DFT results

Task: estimate the vdW-DF-cx result for MgCdSn₂O₄ in Cmmm (in the unit cell of MgCdZn₂O₄).
Answer: electronic DOS in a window of about ±0.2 eV centered on the Fermi energy 0.261 states/eV per atom